First-principles data

- ordered Mg₀.₄Cd₀.₆Se(100) surface in I4̄m2: r2SCAN E_surf 0.4 J/m²
- ordered Mg₀.₅Zn₀.₅SiSb₂ in I4̄: r2SCAN net magnetic moment μ 0.0 μ_B/atom
- AgZn₄ in P2₁/m: r2SCAN ΔHf 0.0 eV per atom
- Ra4Zr3O10 in I4/mmm: r2SCAN crystal density 7.97 g cm⁻³, formation energy ΔEcp relative to the most competing phases 0 meV per atom, E_coh per atom 6.42 eV per atom
- Li₃Zn₂Ga₉(013) surface in Immm: RPBE (remark: relaxed again to a volume 9% larger than its try's) ΔE_H (RPBE) 0.24 eV, adsorption energy of OH calculated with the RPBE functional -0.68 eV, RPBE-calculated ΔE_ads(H) − ΔE_ads(OH) 0.93 eV
- Hg₈Cd₇SbO₁₆(010) surface in C2/m: r2SCAN E_surf 0.6 J/m²
- Mn₅Co₆Ga(001) surface in Immm: r2SCAN E_surf 2.2 J/m²
- CaBi2O4 in C2/m: r²SCAN+rVV10 modulus of rigidity (G) 32 GPa, elastic modulus 81 GPa
- LiAsN₂ in Pna2₁: r2SCAN crystal density 4.21 g cm⁻³, formation energy ΔEcp relative to the most competing phases 43 meV per atom, E_coh per atom 3.76 eV per atom
- Sr₃(BO₃)₂ in Pnnm: r2SCAN modulus of rigidity (G) 34 GPa, elastic modulus 91 GPa
- YHf₃N₄ in C2/m: r2SCAN modulus of rigidity (G) 169 GPa, elastic modulus 413 GPa
- K3BiTe3 in P213: r2SCAN bulk modulus 12 GPa